Simulation summary

Cs2AgAuTiS4 (C222), under 1.5 GPa pressure
functional: PBEsol
average volume per atom: 25.3 Å^3/atom